First-principles data

An O atom (bonded to 2 Ga and 2 Zn; 3.07 Å from the defect) at interstitial H (charge +1; as a hydroxyl; nearest metals Ga at 2.4 Å, Ga at 2.4 Å, Zn at 2.6 Å, Zn at 2.7 Å and In at 2.8 Å) in amorphous In-Ga-Zn-O (In:Ga:Zn = 1:2:1) was studied in DFT (r2SCAN) (remark: not checked against measurements; a learned potential made the glass; without the cell's charged background, about 0.2 eV higher per unit of positive charge; with the core hole its sign may differ), where its initial-state O 1s binding-energy shift (relative to its element's mean in the defect-free film) equals 0.81 eV and its initial-state O 1s binding-energy shift (relative to the same atom without the defect) equals 0.00 eV. Within LAK ΔSCF on r2SCAN geometries, an O atom (neighbours Ga at 1.79 Å (which has 4 O), Ga at 1.96 Å (5 O), Zn at 1.97 Å (4 O)) in amorphous GaZnO_x (Ga/Zn = 5/1) (defect-free, quenched sample 8) (remark: not checked against measurements; a learned potential made the glass) is found to have a core-level O 1s binding-energy shift (relative to its element's mean in the defect-free film) of -0.48 eV. zinc blende GaN co-doped with 4.17% Sr and 4.17% Ti on the cation sites (stress-free, one quasi-random Ga44Sr2Ti2N48 cell) was studied in HSE06 on r2SCAN+rVV10 geometries (remark: not checked against measurements), where its highest filled level relative to the wurtzite phase's (aligned at the anions) equals 0.44 eV and its lowest empty level relative to the wurtzite phase's (aligned at the anions) equals -0.16 eV. The Ge–Y complex (Ge_La–Y_La) in A-La2O3 (charge 0, spin 1/2, about Cs symmetry, nucleus: O with 1 Ge at 1.93 Å and 3 La at 2.51 to 2.53 Å, 1.93 Å from the atom with the most spin, mean of 2 alike) was studied in r2SCAN on HSE06 geometries (remark: this charge is never the stable one; in a test radical the isotropic part was over 25% off the all-electron value), where its isotropic ¹⁷O hyperfine coupling a equals -103 MHz and its axial ¹⁷O hyperfine coupling b (A∥ = a + 2b) equals -19.6 MHz. The reaction Si2H6(g) → SiH3* + SiH3* (dissociative adsorption; SiH3 goes to the Ga atom and SiH3 to the As atom) at the two atoms of one dimer (bare Ga and bare As) on GaAs (001) (clean, c(4x4) alpha phase) (the dimer is the middle one of its block, 1.28 nm² cell) was studied in rev-vdW-DF2//r2SCAN+rVV10 (remark: r2SCAN+rVV10 missed its lab check on barriers), where its activation barrier (from the adsorbed state) equals 1.10 eV, its transition-state energy (relative to the separated reactants) equals 0.66 eV, its reverse barrier equals 1.40 eV and its overall barrier (largest rise from any state to a later one) equals 1.10 eV. Within DFT (PBEsol), diffusion of interstitial Mn in periclase (MgO) (path: the lowest for long-range travel, charge +2) (remark: not checked against measurements) is found to have a migration barrier of 0.72 eV. A Li substitutional on Zr (Li_Zr) in zircon (ZrSiO4) was studied in DFT (r2SCAN), where its distance from the Li atom to its nearest neighbour, O (charge -3) equals 2.14 Å and its displacement of the Li atom from the lattice site (charge -3) equals 0.03 Å. one Pb atom on free-standing monolayer 1H-WSe2 with two neighbouring Se vacancies in the upper face (where it lands from above) was studied in r2SCAN+rVV10, where its Bader charge of Pb equals 0.39 e, its Hirshfeld moment of Pb equals 0.00 μB, its net spin moment equals 0.0 μB and its shortest Pb-W distance equals 3.00 Å. CF4 adsorbed on bare wurtzite ZnO(10-10) (coverage 0.75 per nm², intact) was studied in RPBE-D3//r2SCAN+rVV10 (remark: not checked against measurements), where its adsorption energy (negative if bound) equals -0.15 eV. Within DFT (r2SCAN), an O atom (bonded to 1 In, 1 Ga and 2 Zn; 2.75 Å from the defect) at an O vacancy holding two H (charge 0; as two H on metals; the missing O was bonded to 2 In and 2 Zn; nearest metals Zn at 1.8 Å, In at 2.2 Å, In at 2.4 Å, Zn at 2.6 Å and Ga at 3.3 Å) in amorphous In-Ga-Zn-O (In:Ga:Zn = 1:1:2) (remark: such values missed their lab check; a learned potential made the glass) is found to have a quadrupole coupling C_Q of ¹⁷O of 1.86 MHz and a field-gradient asymmetry η of 0.82. An O atom (bonded to 1 In, 1 Ga and 1 Zn; 3.04 Å from the defect) at an O vacancy (charge +2; the missing O was bonded to 2 Ga and 2 Zn; nearest metals Ga at 2.1 Å, Zn at 2.2 Å, Zn at 2.4 Å, Ga at 2.4 Å and Zn at 3.2 Å) in amorphous In-Ga-Zn-O (In:Ga:Zn = 2:1:3) was studied in HSE06 on r2SCAN geometries (remark: such values missed their lab check; a learned potential made the glass), where its quadrupole coupling C_Q of ¹⁷O equals 5.59 MHz. Within r2SCAN+rVV10, a cluster of 4 silver atoms on a silanized, (101)-oriented α-cristobalite SiO2 substrate with 2.4 trimethylsilyloxy and 2.4 OH groups per square nanometre (unreacted with the surface) (remark: this method missed its lab check; may include a change of the surface itself; an atom lies within the surface; the flat form isn't level) is found to have an energy of the heaped or upright form less the flat-lying form of 0.01 eV. Within DD-PBE0 on HSE06 geometries, the Mg–Y complex (Mg_Hf–Y_Hf) in monoclinic HfO2 (charge 0, spin 1/2, about C1 symmetry, nucleus: Hf with 7 O at 2.05 to 2.29 Å, 2.29 Å from the atom with the most spin) is found to have a net spin on the atom (in its Voronoi cell) of -0.005 electrons. Within r2SCAN+rVV10, the reaction H(g) + NH2* → NH* + H2(g) (abstraction by a radical) at a surface C atom at a step's edge on H-precovered 4H-SiC(0001) surface with bilayer steps, bare only where the reaction needs open sites (a neighbouring C bears H, 2.62 nm² cell) (remark: not checked against measurements) is found to have an adsorption energy before reaction (negative if bound) of -0.15 eV, a reaction energy (from the separated reactants to the adsorbed products, before desorption) of -0.74 eV and a desorption energy of the gaseous product of 0.06 eV. Within DFT (r2SCAN), Zr diffusion in bulk hcp Ru (remark: this method missed its lab check) is found to have an activation energy including any defect formation of 4.75 eV. Within rev-vdW-DF2, Hf(CH3O)(MeCp)2N adsorbed on Hf/N-terminated HfN(100) is found to have a C-O bond length within the adsorbate of 1.43 Å and a Hf-N bond length within the adsorbate of 1.92 Å.